Computed values

BaTiO₃(100) (P4mm) deposited on Si(100) (Fd3̄m) | r²SCAN+rVV10 | closest atomic contact across the interface 1.67 angstrom
Ti₂N(110) (P4₂/mnm) deposited on GeTe(111) (Fm3̄m) | r²SCAN+rVV10 | minimum distance across the interface d_min 2.51 angstrom | interfacial dipole energy -0.87 eV
Ti₂O(0001) (P3̄m1) deposited on CdSe(0001)A (P6₃mc) | r²SCAN+rVV10 | minimum distance across the interface d_min 2.51 angstrom | interfacial dipole energy 0.92 eV
Mo₃Si(100) (Pm3̄n) deposited on SrMoO₄(101) (I4₁/a) | r²SCAN+rVV10 | minimum distance across the interface d_min 2.07 angstrom | interfacial dipole energy 1.93 eV
PrMg(110) (Pm3̄m) deposited on CdO(100) (Fm3̄m) | r²SCAN+rVV10 | minimum distance across the interface d_min 1.99 angstrom | interfacial dipole energy -0.10 eV
Ta₂C(0001) (P3̄m1) deposited on AgInS₂(110) (I4̄2d) | r²SCAN+rVV10 | minimum distance across the interface d_min 2.45 angstrom | interfacial dipole energy 0.26 eV
TbMg(111) (Pm3̄m) deposited on ZnV₂O₆(201) (C2/m) | r²SCAN+rVV10 | minimum distance across the interface d_min 1.95 angstrom | interfacial dipole energy -3.28 eV
Fm-3m Co2FeGa(110) on R-3 CaSnO3(10-14) | r²SCAN+rVV10 | minimum distance across the interface d_min 1.99 angstrom | interfacial dipole energy 0.48 eV
AuSn(101̄1) (P6₃/mmc) deposited on Ga₂AsP(100) (P4̄m2) [zincblende (110)] | r²SCAN+rVV10 | minimum distance across the interface d_min 2.39 angstrom | interfacial dipole energy -0.28 eV
Zr₂InN(0001) (P6₃/mmc) deposited on PbS(111) (Fm3̄m) | r²SCAN+rVV10 | minimum distance across the interface d_min 2.54 angstrom | interfacial dipole energy 0.99 eV
Pt₂Si(100) (I4/mmm) deposited on Ba₂SnO₄(001) (I4/mmm) | r²SCAN+rVV10 | minimum distance across the interface d_min 1.65 angstrom | interfacial dipole energy 2.88 eV
RhTe(101̄0) (P6₃/mmc) deposited on Si₃N₄(101̄0) (P6₃/m) | r²SCAN+rVV10 | minimum distance across the interface d_min 2.08 angstrom | interfacial dipole energy -1.02 eV
I4/mmm MoSi2(101) on R-3m Bi2Se3(0001) | r²SCAN+rVV10 | minimum distance across the interface d_min 2.26 angstrom | interfacial dipole energy 0.15 eV
C(0001) (P6₃/mmc) deposited on Ba₃Nb₂O₈(0001) (R3̄m) | r²SCAN+rVV10 | minimum distance across the interface d_min 3.21 angstrom | interfacial dipole energy 0.12 eV
Fm-3m CoSi2(111) on C2/m Gd3BiO3(001) | r²SCAN+rVV10 | minimum distance across the interface d_min 1.78 angstrom | interfacial dipole energy 2.65 eV
CoPt(100) (P4/mmm) deposited on Dy₂O₃(110) (Ia3̄) | r²SCAN+rVV10 | minimum distance across the interface d_min 1.88 angstrom | interfacial dipole energy 2.32 eV
TaB₂(101̄1) (P6/mmm) deposited on CuAlO₂(011̄2) (R3̄m) | r²SCAN+rVV10 | minimum distance across the interface d_min 1.55 angstrom | interfacial dipole energy 0.60 eV
Ba₂Nb₅O₉(001) (P4/mmm) deposited on KNdTe₂(101̄4) (R3̄m) | r²SCAN+rVV10 | minimum distance across the interface d_min 2.57 angstrom | interfacial dipole energy -0.93 eV
Si₃Ge(110) (P4̄m2) [diamond structure (100)] deposited on MgGeP₂(100) (I4̄2d), coincidence cell 2 | r²SCAN+rVV10 | closest atomic contact across the interface 2.32 angstrom
SrAg₅(0001) (P6/mmm) deposited on Ba₂SnO₄(001) (I4/mmm) | r²SCAN+rVV10 | minimum distance across the interface d_min 2.39 angstrom | interfacial dipole energy 2.10 eV
Na(110) (Im3̄m) deposited on WS₂(0001) (P6₃/mmc) | r²SCAN+rVV10 | minimum distance across the interface d_min 2.77 angstrom | interfacial dipole energy -1.41 eV
TmMg(110) (Pm3̄m) deposited on YCuO₂(101̄0) (P6₃/mmc) | r²SCAN+rVV10 | minimum distance across the interface d_min 2.01 angstrom | interfacial dipole energy 0.68 eV
YIr₂(100) (Fd3̄m) deposited on Cu₂ZnGeSe₄(001) (I4̄2m) | r²SCAN+rVV10 | minimum distance across the interface d_min 2.53 angstrom | interfacial dipole energy -1.34 eV
Ir₄Si₅(100) (P2₁/m) deposited on InAs(110) (F4̄3m) | r²SCAN+rVV10 | minimum distance across the interface d_min 2.33 angstrom | interfacial dipole energy 0.21 eV